Computed values

When the (10-10) surface of Sc2Pt3Sn (P-3m1) (11.9 Å film) is calculated with DFT (r2SCAN), the mean nearest-neighbour (NN) spacing is 2.712 Å, the extent of the slab's atomic coordinates along the surface normal is 10.57 Å and the shortest interatomic contact is 2.615 Å.
We ran DFT (r2SCAN) on a B6MoZr2(10-10) slab (P6/mmm) (slab thickness = 13.9 Å) and found that its mean nearest-neighbour (NN) spacing is 1.991 Å, its extent of the slab's atomic coordinates along the surface normal is 12.52 Å and its shortest interatomic contact is 1.664 Å.
When a (11-20)-oriented surface of BaTiF6 (barium fluorotitanate) (R-3m) (slab thickness = 7.4 Å) is calculated with hybrid DFT (HSE06), the mean nearest-neighbour (NN) spacing is 1.970 Å, the extent of the slab's atomic coordinates along the surface normal is 6.403 Å and the shortest interatomic contact is 1.811 Å.
When an atomically thin sheet of gray arsenic (1 layer thick) is calculated with r²SCAN+D3(BJ), the mean nearest-neighbour (NN) spacing is 2.473 Å, the thickness excluding van der Waals radii is 1.370 Å and the cell parameter a is 3.566 Å.
We ran DFT (r2SCAN) on an InPd2Zr(1 1 0) slab (Fm-3m) (slab thickness = 6.9 Å) and found that its mean nearest-neighbour (NN) spacing is 2.764 Å, its extent of the slab's atomic coordinates along the surface normal is 4.699 Å and its shortest interatomic contact is 2.734 Å.
We ran DFT (r2SCAN) on a GeRhZr4(1 0 0) slab (I422) (slab thickness = 9.8 Å) and found that its mean nearest-neighbour (NN) spacing is 2.707 Å, its extent of the slab's atomic coordinates along the surface normal is 8.177 Å and its shortest interatomic contact is 2.555 Å.
When a B3Nb2(0 0 1) slab (Cmcm) (slab thickness = 6.2 Å) is calculated with DFT (r2SCAN), the mean nearest-neighbour (NN) spacing is 2.017 Å, the extent of the slab's atomic coordinates along the surface normal is 4.660 Å and the shortest interatomic contact is 1.762 Å.
We ran DFT (r2SCAN) on a GaIrY(0 0 1) slab (Pnma) (slab thickness = 7.7 Å) and found that its mean nearest-neighbour (NN) spacing is 2.606 Å, its extent of the slab's atomic coordinates along the surface normal is 6.587 Å and its shortest interatomic contact is 2.508 Å.